First-principles data

the scandium iron carbide ScFeC2 (P4/nmm) was studied in PBEsol, where its total magnetic moment per atom equals 0.19 μB/atom.